DFT results

compound	space group	case	functional	remark	lowest optical phonon at the zone centre (negative if imaginary) [cm⁻¹]
Cd5Mg2STe6	R3m, #160	biaxial ε∥ = -1.2%, (0001) plane	PET-MAD-S 1.6 (machine-learned potential)	-	15.37
In2AgCuSe2Te2	P1, #1	-	r²SCAN	-	39.90
intermetallic Ni7Hg	Fm-3m, #225	-	MACE-MPA-0 (machine-learned potential)	-	81.61
Sb2S2Se	R-3m, #166	P = 1 GPa	rev-vdW-DF2	-	58.79
Ga4B2As3Sb3	P3m1	-	r²SCAN	-	35.06
ordered Sc2S0.5Se0.5Te2	Pm, #6	-	rVV10	-	56.60
gadolinium scandium oxide Gd3ScO	Pm-3m, #221	+2.4% equibiaxial strain in (001), other strain components zero	r²SCAN	not the ground state	83.35
RuAsS	P21/c, #14	using the RuAsSe cell parameters	r²SCAN	-	133.8
barium copper sulfide Ba2Cu3S5	Cmmm, #65	-	PET-MAD-S 1.6 (machine-learned potential)	-	35.69
intermetallic YNi4Cu	F-43m, #216	-	LDA	-	115.5
intermetallic Ca6PtAg	Amm2, #38	+0.75% uniaxial strain parallel to [010]	PBEsol	-	56.61
intermetallic CuZnBi	Cmcm, #63	-	r2SCAN+rVV10	-	40.97